RPBE//r²SCAN+rVV10 gives the reaction Cu* + MoF6(g) → [1 Mo in Cu's place, with 5 F adsorbed]* + CuF(g) at a top Cu atom (originally bonded to 1 O) on clean Cu₂O(111) (in-plane supercell area: 1.24 nm2) (remark: not checked against measurements; another spin state is close in energy; its electronic state is in doubt; the new atom lies far from the old one's site) a calculated reaction energy of the conversion reaction of 0.89 eV.
HSE06-D3(BJ)//r²SCAN+rVV10 predicts that the reaction Si* + GeCl4(g) → [1 Ge in Si's place]* + SiCl4(g) at a top Si atom (originally bonded to 4 O) on amorphous SiO₂ (1.4 free OH per nm²) (in-plane supercell area: 1.45 nm2) (remark: not checked against measurements; one patch of a glass that a learned potential made; the site is in a strained three-membered ring; the surface is metastable, as it has a lower form) has a calculated reaction energy of the conversion reaction of 1.67 eV.
r²SCAN+rVV10 gives the reaction Fe* + WF6(g) → [1 W in Fe's place, with 3 F adsorbed]* + FeF3(g) at a top Fe atom (originally bonded to 5 O) on clean α-Fe₂O₃(01-12) surface (in-plane supercell area: 1.35 nm2) (remark: not checked against measurements; a structure isn't fully relaxed) a calculated reaction energy of the conversion reaction of -0.58 eV.
HSE06-D3(BJ)//r²SCAN+rVV10 gives the reaction Co* + BF3(g) → [1 B in Co's place, with 1 F adsorbed]* + CoF2(g) at a top Co atom (originally bonded to 5 O) on clean CoO(100) (in-plane supercell area: 1.42 nm2) (remark: not checked against measurements) a calculated reaction energy of the conversion reaction of 2.42 eV.